m-HfO2, B_i, charge +2, spin 1/2, about C1 symmetry, nucleus: O with 4 Hf at 2.08 to 2.27 Å, 2.43 Å from the atom with the most spin
functional: r2SCAN on HSE06 geometries
remark: this charge is never the stable one
oxygen-17 quadrupole coupling constant (QCC): -1.30 MHz
site spin magnetisation (Voronoi-cell integration): 0.059 electrons

α-quartz SiO2 (space group P3221), B on Si's site next to interstitial Cu, charge +1, spin 1/2, about C1 symmetry, nucleus: O with 1 B at 1.54 Å, 1 Si at 1.66 Å and 1 Cu at 2.00 Å, 2.0 Å from the atom with the most spin
functional: r2SCAN on HSE06 geometries
oxygen-17 quadrupole coupling constant (QCC): 6.57 MHz
site spin magnetisation (Voronoi-cell integration): 0.084 electrons